Simulation summary

As measured, Ni (Fm-3m) has a mean surface energy of 1.94 J/m² (at melting point, in vacuum, zero creep). At the r2SCAN level, hexagonal close-packed nickel shows an average surface energy γ_avg of the Wulff particle of 2.20 J/m2, an area fraction of the dominant facet family in the Wulff shape of 42 %, a Wulff shape flatness of 1.01, an elongation of the Wulff shape of 1, an equilibrium morphology sphericity of 0.95 and a nanoparticle formation energy (size 5 nm) of 0.230 eV per atom.

At the r2SCAN level, the (10-11) surface of Zr2WRe3 in R-3m shows a work function Φ of 3.10 eV.

At the r2SCAN level, Sc2ZrN in #194 shows a V/N of 17.8 A^3/atom.

According to r2SCAN+rVV10, YMgSi2Te6 in #146 has a formation enthalpy of -0.62 eV per atom.

At the r2SCAN+rVV10 level, Li4AgI5 in #33 shows a total magnetic moment per atom of 0.00 μB per atom.

According to r2SCAN, the (2 0 -1) facet of Fe2RhPt2Al in #10 has a work function Φ of 4.92 eV.

According to r2SCAN, Y3BiN2 in #71 has a total magnetic moment per atom of 0.00 μB per atom.

At the r2SCAN+U+rVV10 level, the (1 0 0) facet of Li2MoO4 (dilithium molybdate) in #62 shows an ionization potential (IP) of 7.37 eV.

At the r2SCAN level, TlNb3O8 in #63 shows a V/N of 15.6 A^3/atom.

At the r2SCAN level, the (1 0 0) facet of Sc4HfSiO4(AsO4)4 in #88 shows a surface energy σ of 0.84 J/m2.

According to r2SCAN, CaBi4O9 in #13 has a total magnetic moment per atom of 0.00 μB per atom.

According to G₀W₀@r2SCAN, before the exciton, Li12Mo6O23Se in #1 has a calculated G0W0 band gap without excitonic effects of 5.62 eV.